Crystal	Case	Theory	Remark	a<sub>iso</sub>(¹⁴N) [MHz]	¹⁴N anisotropic hyperfine constant b (A∥ = a + 2b) [MHz]
2H-AlN	Hf–Mg complex (HfAl–MgAl), charge -1, spin 1/2, about Cs symmetry, nucleus: N with 3 Al at 1.87 to 1.89 Å and 1 Hf at 2.12 Å, 2.12 Å from the atom with the most spin	PBEsol on HSE06 geometries	rough, as it's sensitive to the k-mesh	8.84	1.05